DFT-PBE gives the (110) face of intermetallic TiMo$_4$ [No. 87] (film thickness 5.0 Å) an avg. NN distance r$_{NN}$ of 2.532 Å, a slab thickness between the outermost nuclei of 3.687 Å and a closest atom–atom distance of 2.492 Å.

DFT-PBEsol gives WN (tungsten mononitride) [No. 186] a unit-cell edge length a of 2.890 Å and a cell length c of 6.412 Å.

DFT (LDA) gives a neutral interstitial Li atom in 2H-molybdenum diselenide [No. 194] (24-atom simulation cell) a calculated maximum bandgap in the neighbourhood of the Fermi energy of 0.614 eV and a calculated HOMO-LUMO energy gap ΔE$_{HL}$ of 0.000 eV. Experimentally, MoSe2 (P63/mmc) has a band gap of 1.1 eV (n-type).

PBE+D3(BJ) gives a sheet of As1 B3 Ga1 N3 [No. 8] (1L) (remark: doubtful) an ionisation energy of 3.34 eV.

DFT-PBE gives a Se substitutional on Cl in Cl1 Cs1 I1 Tl1 [No. 99] (x_Se = 12.5%) a cell spin magnetic moment of 1 Bohr magnetons and a largest local magnetic moment (spin contribution) of 0.199 Bohr magnetons.

DFT-PBEsol gives strontium hafnium titanium oxide (Sr$_2$HfTiO$_6$) [No. 225] a crystallographic density D$_x$ of 6.484 g/cm^3, an avg. NN distance r$_{NN}$ of 2.133 Å, a unit-cell edge length a of 7.988 Å, a mean bond length at the Ti site for 6-fold coordination of 1.948 Å and a mean bond length at the Hf site for 6-fold coordination of 2.046 Å.

DFT-PBE gives the (11$\bar{2}$0) face of trigonal lithium niobate (film thickness 10.3 Å) a calculated direct gap E$_g$,dir of 3.062 eV. As measured, bulk LiNbO3 (R3c) has a smallest direct gap of 3.9 eV (single crystal, 298 K, direct transition).

DFT-PBE gives the (110) face of intermetallic NbRu$_2$Al [No. 123] (film thickness 6.6 Å) an avg. NN distance r$_{NN}$ of 2.610 Å, a slab thickness between the outermost nuclei of 4.583 Å and a closest atom–atom distance of 2.531 Å.

DFT-r2SCAN predicts that the (110) surface of CoAl7 [P2/m] (12.1 Å film) has a work function of 4.09 eV.

DFT-PBEsol predicts that hafnium niobium carbide (HfNb$_3$C$_4$) [No. 166] has a mean density of states in a window of roughly ±0.4 eV centred on E$_F$ of 0.320 states/eV per atom.

PET-OMat-S (machine-learned potential) gives C1 Ge5 Si5 Sn1 [No. 8] an incompressibility of 76 GPa.

DFT-PBEsol gives the (311) face of Rh (rhodium) (film thickness 6.8 Å) a mean density of states in a window of roughly ±0.2 eV centred on E$_F$ of 1.678 states/eV per atom.